Calculated properties

the reaction 3 Al(CH3CH(CH2)CH3)3(g) + 4 Ti(CH3)Cl3(g) → Al3Ti(s) + 3 TiCl4(g) + 5/2 CH3CH(CH3)CH3(g) + 13/2 CH3C(CH2)CH3(g) + 4 CH4(g) / CCSD(T) with measured sublimation enthalpies and rev-vdW-DF2's formation energy of the solid / ΔH$_{rxn}$(298 K) -1.33 eV
ruthenium [P6$_3$/mmc, #194], (1 1 -2 11)-oriented surface, stepped surface with (0001) terraces, unreconstructed / RPBE on rescaled PBEsol geometries (remark: not checked against measurements) / surface energy 2.74 J/m^2
amorphous InGaZnO4 (cooled at 270 K/ps), O atom (bonded to 2 Ga and 1 Zn; 3.25 Å from the defect) at interstitial H (charge -1; as a hydroxyl; nearest metals Zn at 2.4 Å, Ga at 2.4 Å, Ga at 2.5 Å, In at 2.7 Å and Zn at 2.7 Å) / HSE06 on r2SCAN geometries (remark: such values missed their lab check; a learned potential made the glass; the structure isn't a minimum in HSE06; it may ionize in a larger cell; metals trap two of the electrons, and in HSE06 such forms are almost never as stable as charge +1) / NQCC C_Q for ¹⁷O 5.38 MHz
4L-MoSe$_2$ (AbA CaC AbA BcB), stacking written from the bottom layer up, anion sites capitalized / DFT (LDA) (remark: not checked against measurements; the LDA lacks long-range dispersion) / interlayer binding energy per interface 12.89 meV/Å^2
the gas-phase reaction AlCpMe2 → AlCpMe + Me / a collision-limit estimate on r2SCAN-D4//PBE0-D3(BJ) (remark: not checked against measurements) / log10 of the upper limit to the high-pressure-limit rate constant (s⁻¹) at 200 °C -14.8 / log10 of the upper limit to the high-pressure-limit rate constant (s⁻¹) at 300 °C -9.0 / log10 of the upper limit to the high-pressure-limit rate constant (s⁻¹) at 400 °C -5.0
dissociative electron ionisation of an isolated SiCl$_2$I molecule into SiClI⁺, atomic chlorine and 2 outgoing electrons / B2GP-PLYP-D3(BJ)//ωB97X-D3(BJ) (remark: not checked against measurements) / reaction threshold energy from thermochemistry at 0 K 11.89 eV
HF-assisted hydrolysis of the Si-Cl bond of SiH$_2$(SiH$_3$)-Cl (cluster model of halogen-etched Si) in water, with 3 extra explicit water molecules and 1 M etchant, via an associative route / B3LYP-D4/C-PCM (remark: this method missed its lab check; rough, as its top isn't a saddle) / G(top) − G(bottom) at 25 °C for the two points that set the ωB97M-V barrier 40.7 kJ mol⁻¹
aqueous-phase Si–O bond scission in the SiO$_2$ cluster model Si(OH)$_2$F-OSiH$_3$ by HF in the presence of HCl, associative reaction path, 1 M etchant as a preformed complex, 3 added explicit waters / ωB97M-V/C-PCM//B3LYP-D4 (remark: this method missed its lab check) / Gibbs free energy of activation ΔG‡ at 25 °C for the greatest climb from the reactants or any previously reached minimum 51.3 kJ mol⁻¹ / per-bond log10 TST rate (rate in s⁻¹) for 1 M preassociated etchant at T = 25 °C 3.8
YPd [Cmcm], averaged over orientations, single crystal with fully diffuse surfaces / r2SCAN with spin–orbit coupling + a Boltzmann size-effect model (remark: not checked against measurements; its bulk resistivity comes from a calculation that missed its lab check) / ρ(295 K) of a square wire, w = h = 5 nm 49.2 μΩ·cm / ρ(295 K) of a square wire, w = h = 10 nm 33.1 μΩ·cm / ρ(295 K) of a square wire, w = h = 20 nm 25.1 μΩ·cm / ρ(295 K) of a square wire, w = h = 50 nm 20.6 μΩ·cm
nitrogen incorporated in place of oxygen in an amorphous Ga-Zn-O network (Ga-to-Zn ratio of 1 to 5), defect charge state 0, N forming bonds of 1.85 Å with Ga and of 1.92 and 1.97 Å with Zn / DFT-r2SCAN (remark: a learned potential made the glass) / atoms-in-molecules (AIM) charge on that nitrogen atom -1.15 e
MFM capacitor at 0 V (ferroelectric: tetragonal P4mm PbTiO$_3$ (001), both electrodes: Pt (001)), 25 cation planes thick, ending in TiO2, fcc Pt strained to fit the film, abrupt single-domain model / RPBE on r2SCAN+rVV10 geometries (remark: the same calculation in r2SCAN+rVV10 missed its lab check; includes any change in the interface's bonding) / n-type Schottky barrier for P away from the electrode relative to P toward it 0.44 eV
silicon-I, Ar at an interstitial site (Ar$_{\mathrm{i}}$), with 1 × 10²⁰ cm⁻³ of charge-neutral defects / PBEsol (partly with r2SCAN force constants) + T-matrix and Boltzmann transport (remark: the same calculation in r2SCAN missed its lab check) / mean phonon scattering rate at 1 THz due solely to defect-induced IFC changes 0.074 ns⁻¹ / mean phonon scattering rate at 1.5 THz due solely to defect-induced IFC changes 0.38 ns⁻¹ / mean phonon scattering rate at 2 THz due solely to defect-induced IFC changes 1.3 ns⁻¹ / mean phonon scattering rate at 3 THz due solely to defect-induced IFC changes 27 ns⁻¹ / mean phonon scattering rate at 4 THz due solely to defect-induced IFC changes 87 ns⁻¹ / mean phonon scattering rate at 6 THz due solely to defect-induced IFC changes 140 ns⁻¹